Computed values

According to HSE06, oxygen interstitial close to the amorphous ZrO2/amorphous Al2O3 interface (3.2 Å into the amorphous ZrO2 from interface 2, bonded to 2 O at charge +2, bonded to 3 Zr at charge -2) (remark: one site in one model; a metastable level; the defect moves or rebonds away from this site; its depth differs with its charge; this method missed its lab check; includes rebonding) has a ΔQ (0/-1) of 5.0 amu^½ Å. At the HSE06 level, Al_Hf–v_O in m-hafnium oxide (on the O site with 3 Hf neighbours at a mean 2.08 Å, net spin 0 μB at charge +1 and 1 μB at charge 0) shows a ΔQ (+1/0) of 3.39 amu^½ Å and a maximum ionic displacement between the +1 and 0 charge states of 0.20 angstrom. At the DD-r2SCAN level, Cu_Si in zinc-blende SiGe (an ordered alloy, net spin 1 μB at charge -2 and 0 μB at charge -3) shows a ΔQ (-2/-3) of 1.99 amu^½ Å and a maximum ionic displacement between the -2 and -3 charge states of 0.08 angstrom. At the HISS level, Ir_Zr in m-zirconia (net spin 3 μB at charge +2 and 2 μB at charge +1) (remark: the spin is unsure) shows a ΔQ (+2/+1) of 1.69 amu^½ Å and a maximum ionic displacement between the +2 and +1 charge states of 0.16 angstrom. According to HSE06, an O monovacancy close to the am-SiO2/beta-Ga2O3(-201) heterointerface (0.9 Å into the β-Ga2O3 from interface 2, at a site bonded to 3 Ga) (remark: one site in one model; not converged with the cell's size; this method missed its lab check; includes rebonding) has a ΔQ (+2/0) of 18.1 amu^½ Å. At the HSE06 level, V_In near the Al2O3/In0.5Ga0.5As(001) interface (As-terminated In0.5Ga0.5As) (8.4 Å into the In0.5Ga0.5As from interface 2, the lower As-terminated (001) face of In0.5Ga0.5As against Al2O3, at a site bonded to 4 As) (remark: one site in one model; the defect moves or rebonds away from this site; not converged with the cell's size; this method missed its lab check; includes rebonding) shows a ΔQ (+3/+1) of 33.6 amu^½ Å. At the HISS level, Ti_Si–H_i in 4H-silicon carbide (on the quasi-cubic site of Si, net spin 0 μB at charge +1 and 1 μB at charge 0) (remark: one charge is never the lowest (negative U)) shows a ΔQ (+1/0) of 2.79 amu^½ Å and a maximum ionic displacement between the +1 and 0 charge states of 0.63 angstrom. At the DD-r2SCAN level, Ni_La in hexagonal lanthanum oxide (P-3m1, No. 164) (net spin 4 μB at charge +1 and 3 μB at charge 0) (remark: the same atoms are lower as another defect) shows a ΔQ (+1/0) of 3.58 amu^½ Å and a maximum ionic displacement between the +1 and 0 charge states of 0.23 angstrom.